DFT results

Within PBEsol at r²SCAN's lattice, a Li–vacancy defect pair (Li_{Zn}–V_{Se}) in zincblende ZnSe (F-43m) (charge +1, C3v symmetry) (remark: the structure may be metastable in r2SCAN) is found to have an average distance between the defect Li and its 3 neighbouring Se atoms in a supercell of 64 lattice sites sampled at a single k-point of 2.423 angstrom.